Simulation summary

the reaction CCHCHCHC* → CHCHCHC* + C* on Ru/Si-terminated CsCl-type RuSi(110) precovered with 14.4 Si per nm² (A = 0.97 nm²) was studied in r²SCAN+rVV10//rev-vdW-DF2 (remark: the same calculation in rev-vdW-DF2 missed its lab check on clean surfaces' barriers; the surface itself rearranges; the barrier may be too high, as the path starts above the reactants' lowest state; the layer rearranges into a higher form than its reference, and a lower one may exist), where its transition-state energy relative to the adsorbed reactant equals 1.74 eV and its reverse reaction barrier with respect to separately adsorbed products equals 0.99 eV.
Within ωB97M-V//ωB97X-D3(BJ), the gas-phase abstraction Ru(MeCp)2 + Cl → Ru(cyclo[C(CH2)CHCHCHCH])(MeCp) + HCl (remark: this method missed its lab check on transition metals' reaction enthalpies) is found to have a ΔrH(298 K) of -41.0 kJ/mol, a ΔG of reaction at 100 °C and 1 bar of -52.3 kJ/mol, a ΔG of reaction at 200 °C and 1 bar of -55.5 kJ/mol, a ΔG of reaction at 300 °C and 1 bar of -58.8 kJ/mol and a ΔG of reaction at 400 °C and 1 bar of -62.1 kJ/mol.
the aqueous cleavage of the Si-Si bond of Si(OH)F-Si on an edge of a ten-atom cage cut from silicon and capped with H, as on a (100) face (a cluster model of silicon) by water (helped by H3PO4) (3 further explicit waters, etchant at 1 mol/L, associative path) was studied in LC-ωPBE-D3(BJ)/SMD//B3LYP-D4 (remark: this method missed its lab check), where its Gibbs energy change ΔG for forming the prereaction complex from the separated reactants at 25 °C equals 4.8 kJ/mol, its Gibbs free energy of the first intermediate (adduct) relative to the separated reactants at 25 °C equals 79.8 kJ/mol, its ΔG(separated reactants → TS2) for Si–Si bond cleavage at 25 °C equals 102.9 kJ/mol, its Gibbs free energy of the second intermediate (bond cleaved, new group on the central atom) relative to the separated reactants at 25 °C equals 82.6 kJ/mol, its Gibbs free energy of TS3 (H transfer) relative to the separated reactants at 25 °C equals 88.1 kJ/mol and its G(product complex) − G(separated reactants) at 25 °C equals -59.1 kJ/mol.
Cd-doped GaAlAs₂ (P-4m2, 1.4×10²¹ cm⁻³, 12.5% of Ga sites substituted) (ordered alloy, neutral dopants in a periodic supercell, undoped r2SCAN lattice parameters, without SOC) was studied in r²SCAN (remark: not checked against measurements), where its E(lowest split CBM level, doped) − E_CBM(undoped) equals 0.068 eV, its spectral weight of the lowest sublevel of the split CBM equals 49 %, its shift with doping of the next-to-lowest level of the split conduction band minimum (CBM) equals 0.358 eV and its fraction of conduction-band-edge spectral weight in the second lowest of the split levels equals 41 %.
An O atom (bonded to 1 Ga and 2 Zn; 3.91 Å from the defect) at an O vacancy (charge +2; the missing O was bonded to 1 Ga and 3 Zn; nearest metals Ga at 2.1 Å, Zn at 2.7 Å, Zn at 2.8 Å, Zn at 2.9 Å and Ga at 3.2 Å) in amorphous Ga-Zn oxide (Ga:Zn = 1:1) was studied in LAK on r²SCAN geometries (remark: such values missed their lab check; a learned potential made the glass; includes a lasting rearrangement of the glass), where its ¹⁷O quadrupolar coupling constant C_Q equals 3.83 MHz.
Within r²SCAN with semicore states, an O atom (bonded to 1 In, 1 Ga and 1 Zn at 1.84 to 2.13 Å) in amorphous In-Ga-Zn-O (In:Ga:Zn = 2:3:1) (pristine structure from quench run 3) (remark: such values missed their lab check; a learned potential made the glass) is found to have a ¹⁷O quadrupolar coupling constant C_Q of -3.62 MHz.
Within ωB97M-V//ωB97X-D3(BJ), the pre-reaction complex of the gas-phase protolysis WCl₃F₂ + HF → WCl₂F₃ + HCl (S = 1/2) (remark: not checked against measurements; strong spin-orbit coupling is left out) is found to have an enthalpy change from the free reactants at 298 K of -49.1 kJ/mol.
A Zr–Si defect pair (Zr_Hf–Si_Hf) in o-hafnium oxide (space group Pca2₁) (charge +1, spin 1/2, about C1 symmetry, nucleus: Hf with 7 O at 2.01 to 2.48 Å, 2.48 Å from the atom with the most spin) was studied in PBEsol on HSE06 geometries (remark: the electron may be partly the host's own), where its net unpaired spin inside the atomic Voronoi polyhedron equals -0.003 electrons.
Within r²SCAN, an extra tungsten atom in phosphosilicate glass with a 1:8 P-to-Si ratio (charge state 0, averaged over the lowest-energy site in each cell) (remark: not checked against measurements; the glass is a bond-switching model) is found to have a solution energy with respect to elemental bulk W of 2.72 eV and an E_sol vs. isolated W atom of -5.21 eV.
A Zn atom (bonded to 4 O at 1.91 to 2.24 Å) in amorphous In-Ga-Zn-O (In:Ga:Zn = 2:1:3) (pristine structure from quench run 7) was studied in r²SCAN with semicore states (remark: such values missed their lab check; a learned potential made the glass), where its nuclear quadrupole coupling constant C_Q of ⁶⁷Zn equals 33.9 MHz.
SiCl₂I₂(ads) → SiClI₂(ads) + Cl(ads) on clean Si-terminated ZrSi₂(021), axes c < a < b was studied in harmonic transition-state theory on r²SCAN+rVV10//rev-vdW-DF2 (remark: the same calculation in rev-vdW-DF2 missed its lab check on barriers; the path may rise further; only an estimate, as no saddle converged), where its log10(k1/s⁻¹), forward step, T = 200 °C equals 10.2, its log10(k1/s⁻¹), forward step, T = 300 °C equals 10.5, its log10(k1/s⁻¹), forward step, T = 400 °C equals 10.7, its log10 of the reverse rate coefficient in s⁻¹ per surface site at 300 °C, for unit coverages of the reacting species equals -4.4 and its log₁₀ of the surface reaction probability per collision from the gas phase at 300 °C equals -0.8.
Within r²SCAN+rVV10, a shorted capacitor of wurtzite AlN (0001) between TaC(110) electrodes (8 cation planes thick, rock-salt TaC strained to fit the film, abrupt single-domain model, planes counted from the interface that the polarization points away from) (remark: not checked against measurements; an electrode reconstructed) is found to have a mean net Bader charge on the cations of cation layer 1 of 2.39 e, a mean net Bader charge on the cations of cation layer 2 of 2.40 e, a mean net Bader charge on the cations of cation layer 3 of 2.40 e, a mean net Bader charge on the cations of cation layer 4 of 2.40 e, a mean net Bader charge on the cations of cation layer 5 of 2.40 e and a mean net Bader charge on the cations of cation layer 6 of 2.40 e.